Crystal; System; Theory; Remark; Effective electron correlation energy, U_eff, of the defect in charge state 0 [eV]
interstitial H atom near the interface of a GeO2 layer on Ge(001); 0.3 Å inside a-GeO2 from interface 2, O coordination number 1 (q = +1) and 1 (q = -1); HISS; "one site in one model; includes a wider rearrangement of the stack; the H stays a proton, with its electrons on the stack's own atoms; the same calculation in HSE06 missed its lab check"; -0.21